DFT results

According to r2SCAN, YPdGa (space group P-62m, hexagonal) has an electronic density of states near the Fermi level (within about 0.2 eV) of 0.626 states/eV per atom.
At the PET-MAD-S 1.6 (machine-learned potential) level, Ba3LiMg4 (space group P4/mmm, tetragonal) shows a lowest Γ-point phonon frequency excluding acoustic modes (imaginary reported as negative) of 34.66 cm-1.
At the r2SCAN level, Al2PAs (space group R-3m, rhombohedral) shows a compression modulus of 75 GPa.
According to BEEF-vdW, Pt2PbGa2 (space group P6_3/mmc, hexagonal) has a ΔHf of -0.42 eV atom⁻¹.